Computed values

Formula  System  Functional  Remark  Result
reaction RuCp2* → Ru(cyclo[CCHCHCHCH])(Cp)* + H* on Ru(0001) precovered with 5.0 O per nm²  lateral cell area: 1.59 nm²  RPBE//rev-vdW-DF2  the reactant is unbound in this method, so this means little  reaction barrier measured from the adsorbed reactant 0.60 eV
SiH(ads) → H(ads) + Si(ads) on Mo(110) with 14.3 Si atoms per nm² preadsorbed  lateral cell area: 1.12 nm²  RPBE//rev-vdW-DF2  the surface itself rearranges  reaction barrier measured from the adsorbed reactant 0.32 eV; transition-state energy relative to that on the clean surface, both referenced to the gas phase 1.16 eV